Calculated properties

According to r2SCAN, SnC₂O₆ (space group C222) (remark: doubtful) has a hole mass (harmonic mean over directions) of 1.868 m_e. According to LDA (VWN), SnGe3Se3Te (space group Pm) (remark: doubtful: the gap is so narrow that the bands may be inverted) has a hole mass (harmonic mean over directions) of 0.248 m_e. According to mBJ, MgSiAs₂O₈ (space group Amm2) (uniaxially strained by -2% along [010]) (remark: doubtful) has a hole mass (harmonic mean over directions) of 3.917 m_e. According to PBE, Sn₂YKO₆ (space group P4/mmm) has a hole mass (harmonic mean over directions) of 1.682 m_e. According to rSCAN, GaAlSc₂O₆ (space group Cm) (biaxial ε∥ = +1.2%, (010) plane) (remark: doubtful) has a hole mass (harmonic mean over directions) of 2.525 m_e. According to rev-vdW-DF2, hexagonal BN (biaxial ε∥ = -2%, (0001) plane) (remark: doubtful) has a hole mass (harmonic mean over directions) of 1.129 m_e. At the GLLB-SC level, ScInYGaN4 (space group P2/m) (-0.8% uniaxial strain along [100]) shows a hole mass (harmonic mean over directions) of 0.559 m_e. At the PBEsol level, Al₂LuLaO₆ (space group P3̄m1) (P = 3 GPa) shows a hole mass (harmonic mean over directions) of 1.965 m_e. According to GLLB-SC, CdPbSe₂ (space group P3m1) (remark: doubtful) has a hole mass (harmonic mean over directions) of 0.661 m_e. At the LDA level, Mo₂W₂S₇Se (space group Pm) (biaxial ε∥ = -1%, (001) plane) shows a hole mass (harmonic mean over directions) of 0.769 m_e. According to LDA, HgCd7S6Se2 (space group Cm) has a hole mass (harmonic mean over directions) of 0.173 m_e. At the r2SCAN level, RbCsClI (space group P4mm) (biaxial ε∥ = -3.6%, (001) plane) (remark: doubtful) shows a hole mass (harmonic mean over directions) of 1.218 m_e.